| Formula | System | Method | Remark | Bond dissociation energy D_0 [eV] |
|---|---|---|---|---|
| I atom loss from gaseous SiHBrI2 to form SiHBrI | - | ωB97M-V//ωB97X-D3(BJ) | not checked against measurements | 2.98 |
| gas-phase dissociation BBr3(thf) → BBr2(thf) + Br | thf: tetrahydrofuran | r²SCAN-D4//ωB97X-D3(BJ) | not checked against measurements | 3.98 |